Compound; Symmetry; System; Functional; Voronoi spin population of the atom [electrons]
monoclinic HfO2; P21/c; Se on O's site, charge -1, spin 1/2, on the O site with 3 Hf at a mean 2.08 Å, about C1 symmetry, nucleus: Hf with 7 O at 2.05 to 2.24 Å, 3.48 Å from the atom with the most spin; PBEsol on HSE06 geometries; 0.017
4H-SiC; P63mc; Sc on Si's site next to interstitial O, 4H polytype, charge 0, spin 1/2, on the quasi-cubic site of Si, about Cs symmetry, nucleus: Si with 4 C at 1.84 to 1.93 Å, 4.8 Å from the atom with the most spin; r2SCAN on HSE06 geometries; 0.008